Computed values

When hexagonal In3Mg2Sr in P63/mmc is calculated with DFT-r2SCAN, the first-neighbor distance r(Mg–In) is 3.05 Å and the first-neighbor distance r(Sr–In) is 3.38 Å.